First-principles data

HfTaCo4 (space group F-43m) by r2SCAN meta-GGA => perceptual lightness L* 82, a* 2, b* value 0.00, CIELAB chroma C* 2
trigonal TaNbGaC (space group P-3m1, No. 164) by r2SCAN meta-GGA => perceptual lightness L* 74, a* 1, b* value -1, CIELAB chroma C* 2
monoclinic CaNiIn (space group C2/m, No. 12) by r2SCAN meta-GGA => perceptual lightness L* 78, a* 2, b* value 5, CIELAB chroma C* 5
tetragonal ScMgPd₂ (space group P4/mmm, No. 123) by r2SCAN meta-GGA => perceptual lightness L* 78, a* -1, b* value 16, CIELAB chroma C* 16
PtTlH4 (space group C2/c) by r2SCAN meta-GGA => perceptual lightness L* 54, a* 2, b* value -3, CIELAB chroma C* 3
tetragonal La₂Pd₃AgAs₄ (space group P-4m2, No. 115) by r2SCAN meta-GGA => perceptual lightness L* 73, a* -1, b* value -1, CIELAB chroma C* 2
Fe3Pt (space group I4/mmm) by r2SCAN meta-GGA => perceptual lightness L* 82, a* 2, b* value 2, CIELAB chroma C* 3
TiPd5Sb (space group P4/mmm) by r2SCAN meta-GGA => perceptual lightness L* 84, a* 0.00, b* value 4, CIELAB chroma C* 4
orthorhombic Mg₃Cu₄P₄ (space group Immm, No. 71) by r2SCAN meta-GGA => perceptual lightness L* 71, a* -3, b* value -4, CIELAB chroma C* 5
tetragonal La₂AgAu₄Ge₃ (space group P-4m2, No. 115) by r2SCAN meta-GGA => perceptual lightness L* 79, a* 0.00, b* value 4, CIELAB chroma C* 4
tetragonal ordered ScRh₂In₀.₅Ga₀.₅ (space group P4/mmm, No. 123) by r2SCAN meta-GGA => perceptual lightness L* 72, a* 13, b* value 0.00, CIELAB chroma C* 13
La2Pt4GeAs3 (space group P-4m2) by r2SCAN meta-GGA => perceptual lightness L* 74, a* -1, b* value 2, CIELAB chroma C* 2
orthorhombic Sr₂Pd₅Sn₄ (space group Fmmm, No. 69) by r2SCAN meta-GGA => perceptual lightness L* 73, a* 3, b* value 4, CIELAB chroma C* 5
cubic Ba₄Bi₃MgO₁₂ (space group Im-3m, No. 229) by r2SCAN meta-GGA => perceptual lightness L* 46, a* -1, b* value -5, CIELAB chroma C* 5
Cu3Au12Al (space group P4/mmm) by r2SCAN meta-GGA => perceptual lightness L* 82, a* 13, b* value 14, CIELAB chroma C* 19
monoclinic Ca₂YHfAs₄ (space group P2/m, No. 10) by r2SCAN meta-GGA => perceptual lightness L* 67, a* -4, b* value 8, CIELAB chroma C* 9
orthorhombic ZrMoSi (space group Pnma, No. 62) by r2SCAN meta-GGA => perceptual lightness L* 78, a* 0.00, b* value 3, CIELAB chroma C* 3
orthorhombic YNi₂Zn₅ (space group Immm, No. 71) by r2SCAN meta-GGA => perceptual lightness L* 81, a* 6, b* value 2, CIELAB chroma C* 6
rhombohedral Ba₅La₃Te₈ (space group R-3m, No. 166) by r2SCAN+rVV10 => perceptual lightness L* 44, a* -1, b* value -17, CIELAB chroma C* 17
tetragonal Hf₂Nb₂Au (space group I4/mmm, No. 139) by r2SCAN meta-GGA => perceptual lightness L* 81, a* -1, b* value 3, CIELAB chroma C* 3
cubic Sc₄Ir₇Si₆ (space group Im-3m, No. 229) by r2SCAN meta-GGA => perceptual lightness L* 76, a* -4, b* value -1, CIELAB chroma C* 4
Sc2Pd (space group Fd-3m) by r2SCAN meta-GGA => perceptual lightness L* 77, a* -2, b* value 3, CIELAB chroma C* 4
La3ZnAl2 (space group P-3m1) by r2SCAN meta-GGA => perceptual lightness L* 82, a* -1, b* value -6, CIELAB chroma C* 6
hexagonal ScIr₆Si₄ (space group P-6m2, No. 187) by r2SCAN meta-GGA => perceptual lightness L* 76, a* 1, b* value 5, CIELAB chroma C* 5